Formula; Space group; System; Functional; Volume per atom [Å3/atom]
Mg3ZnGe2O8; R-3m; -; rigid-ion Morse (force field); 10.3
CdInGaSe2Te2; C2; under 2 GPa pressure; HSE06 hybrid DFT; 29.7
Ru2Al3; I4/mmm; -; SevenNet-l3i5 (machine-learned potential); 13.8
LiCaRuGa3; R3m; under biaxial strain of -0.75% in the (0001) plane; DFT (PBEsol); 17.0